First-principles data

At the PBEsol ΔSCF on r²SCAN+rVV10 geometries level, an Al atom (in CH3Al; bonded to C, and to 3 F of the surface) of reacted AlMe3 (split into CH3Al (on F) and C2H6 (with no bond to the surface)) on monoclinic HfO2 (-111) surface after fluorination (18.3 × 10¹⁴ F atoms/cm²) (adsorbed at a surface density of 0.76 × 10¹⁴ per cm²) (remark: not checked against measurements; the surface is metastable, as it has a lower form; other products may be lower) shows an Al 2p3/2 CLS (ref. Al bonded to 3 C in TMAl gas) of 2.90 eV.